According to HSE06 hybrid DFT, the (001) facet of AgAl (Fd$\bar{3}$m) (10.0 Å slab) (remark: doubtful: it includes the strain energy of another functional's geometry) has a surface formation energy of 1.03 J/m².

At the r2SCAN meta-GGA level, Ru incorporated on the Zn sublattice (site 5 of 8) in ZnS (P3m1) (substituted fraction x = 1/24) shows an a-axis length of 3.804 angstrom, a cell length c of 25.02 angstrom, an average distance from the dopant site to its 4 nearest neighbors of 2.346 angstrom and a relative change in volume per atom of 0.097 %.